DFT results

With harmonic transition-state theory on rev-vdW-DF2, we obtain for the elementary step HCOOH* → CHOH* + O* over Mo(110) in the presence of 1.7 adsorbed PhEt molecules per nm² (1.75 nm² cell, PhEt: ethylbenzene) (remark: this method missed its lab check on clean surfaces' barriers; the search may have missed a lower arrangement of the layer; any barrier to entering the layer is left out) a log10 of the reactive sticking coefficient at 300 °C, neglecting site blocking by the layer of 0.0. Calculations on N$_{2}$O/Ge(100)-p(2×2), clean surface with buckled dimers (coverage 0.78 × 10¹⁴ cm⁻², molecular state) with r2SCAN+rVV10 (remark: this method missed its lab check; at best metastable, as a reacted form is lower in r2SCAN+rVV10) yield an adsorption energy, negative when adsorption is favourable of -0.27 eV. With DFT (LDA), we obtain for Ruddlesden-Popper Ba2ZrO4 ((001) film at +2% biaxial strain, space group P42/ncm, the ideal Ruddlesden-Popper cell's axes a ≤ b) (remark: not checked against measurements) a length of lattice vector a of 4.224 Å, a length of lattice vector b of 4.224 Å, a lattice constant c of 13.007 Å, a volume per f.u. of 116.03 Å3 and an average cation–anion–cation bond angle between linked octahedra of 175.2 °. With r2SCAN+rVV10, we obtain for F$_{2}$ adsorbed on H-terminated 4H-SiC(0001), with one H on each top Si atom (coverage 1.02 × 10¹⁴ cm⁻², molecular state) (remark: at best metastable, as a reacted form is lower in r2SCAN+rVV10) a nearest nonbonded approach of adsorbate F to surface H of 2.64 Å and a largest adsorption-induced change in F-F bond length of 0.003 Å. Calculations on Ru–CH$_{2}$CHCHCH bond cleavage in adsorbed Ru(CH$_{2}$CHCHCH), giving Ru* + CH$_{2}$CHCHCH*, on Ru(0001) with r2SCAN+rVV10//rev-vdW-DF2 (remark: the same calculation in rev-vdW-DF2 missed its lab check) yield an activation energy from the adsorbed reactant of 0.60 eV. Calculations on the aqueous-phase hydrolysis of the Si-O linkage by water in the Si(OH)$_{3}$-OSiH$_{3}$ cluster representing SiO$_{2}$ (neat H₂O, associative path, 3 added explicit H₂O) with ωB97M-V/C-PCM//B3LYP-D4 (remark: this method missed its lab check) yield an overall free-energy barrier ΔG‡ (25 °C, largest climb from the reactants or any earlier minimum) of 92.6 kJ mol⁻¹ and a log10 of the reaction rate per bond in 1/s from the Eyring equation for pure water at 25 °C of -3.4. With DFT-r2SCAN, we obtain for the Co-O pair (Co on Al's site and interstitial O) in Al in Fm-3m (108-site supercell) (remark: not checked against measurements; too high if the lone guest has a lower state with a moment; may not be converged with the k-mesh; only an order of magnitude, with no vibrational entropy) a base-10 logarithm of the mass-action constant for pair formation at 100 °C (dilute solution, concentrations per host atom) of 1.7 and a base-10 logarithm of the mass-action constant for pair formation at 400 °C (dilute solution, concentrations per host atom) of 1.6. With r2SCAN+rVV10//rev-vdW-DF2, we obtain for SiCl3I adsorbed on Si-terminated MnP-type RhSi(011) (axes b < a < c) (remark: the same calculation in rev-vdW-DF2 missed its lab check on binding energies) a harmonic free energy of adsorption at 10 Pa and 200 °C of 0.56 eV, a harmonic free energy of adsorption at 10 Pa and 300 °C of 0.81 eV and a harmonic free energy of adsorption at 10 Pa and 400 °C of 1.06 eV. Calculations on a chromium substitutional on yttrium (CrY) in Al$_{3}$N$_{4}$Y in Cm (ordered compound, μ$_{i}$ set to the pure elements) with DFT-HSE06 (remark: a hybrid suits this metal reservoir poorly; not checked against measurements) yield a formation energy with the Fermi level at midgap of 1.02 eV, a stable charge state q at midgap E$_{F}$ of 1 e, a defect formation energy at the valence band maximum (q = +2) of -1.43 eV, a defect formation energy at the valence band maximum (q = +1) of -0.85 eV, a defect formation energy at the valence band maximum (q = 0) of 1.35 eV and a defect formation energy at the valence band maximum (q = -1) of 4.54 eV. Calculations on the reaction O-GaEt2* + H2O → O-GaEt(OH)* + C2H6 (co-reactant's ligand exchange; following O-H* + GaEt3 → O-GaEt2* + C2H6; the grafted Ga is bonded to one O and one OH of the surface) on hydroxylated β-Ga2O3(010), with 5.8 terminal OH and 5.8 bridging OH per nm² (1.37 nm² cell) with transition-state theory on ωB97M-V//r2SCAN+rVV10 (remark: r2SCAN+rVV10 missed its lab check on barriers; a higher saddle may lie on the way; a lower path may exist; the barrier may be largely the molecule's release from another site) yield a log10(k/s⁻¹) from the adsorbed state at 300 °C of 0.2 and a log10(k/s⁻¹) from the adsorbed state at 400 °C of 2.1. Calculations on wurtzite AlN with Mg on 16.7% of the cation sites and Ti on 16.7% of the cation sites ((0001) film at +2% biaxial strain, one quasi-random Al32Mg8Ti8N48 cell) with DFT-PBEsol (remark: the same calculation in r2SCAN+rVV10 missed its lab check) yield an electromechanical coupling coefficient k_t² of 27.1 %. Calculations on a free-standing 1.83 nm thick (111) film of W in Im-3m (20 atomic layers, 300 K, current along [10-1]) with RPBE on rescaled r2SCAN geometries (remark: not checked against measurements) yield a ballistic-limit G/W (chemical potential shift Δμ = -0.2 eV) of 11.2 G₀/nm, a ballistic-limit G/W (chemical potential shift Δμ = -0.1 eV) of 10.6 G₀/nm, a ballistic-limit G/W (chemical potential shift Δμ = +0.1 eV) of 8.05 G₀/nm and a ballistic-limit G/W (chemical potential shift Δμ = +0.2 eV) of 7.95 G₀/nm. With PBE0-D3(BJ)//ωB97X-D3(BJ), we obtain for the EI fragmentation Nb(OH)3 + e⁻ → [OH]⁺ + Nb(OH)2 + 2e⁻ (gas phase) (remark: not checked against measurements; a ground state's spin is unsure) a thermodynamic energy threshold E$_{thr}$ at 0 K of 17.17 eV. Calculations on the gas-phase oxidative addition PtCl2(CO)2 + CH3OH → PtH(CH3O)Cl2(CO)2 with ωB97M-V//ωB97X-D3(BJ) (remark: this method missed its lab check on transition metals' reaction enthalpies) yield a 298 K reaction enthalpy of 175.1 kJ mol⁻¹, a ΔG$_{r}$ at 1 bar and 100 °C of 232.2 kJ mol⁻¹, a ΔG$_{r}$ at 1 bar and 200 °C of 248.1 kJ mol⁻¹, a ΔG$_{r}$ at 1 bar and 300 °C of 263.9 kJ mol⁻¹ and a ΔG$_{r}$ at 1 bar and 400 °C of 279.5 kJ mol⁻¹. Calculations on the gas-phase dissociative ionization e⁻ + Sb(OMe) → Sb + OCH3⁺ (rearranged) + 2 e⁻ with PBE0-D3(BJ)//ωB97X-D3(BJ) (remark: not checked against measurements) yield a thermodynamic energy threshold E$_{thr}$ at 0 K of 9.75 eV. With rev-vdW-DF2, we obtain for the reaction CH3CH(CH3)NCH2* → CH3CH(CH3)NCH* + H* on Si-terminated CoSi2(111) (remark: this method missed its lab check) an activation energy from the adsorbed reactant of 0.65 eV and an E$_{a}$,app (from the gas-phase reactant) of -0.85 eV.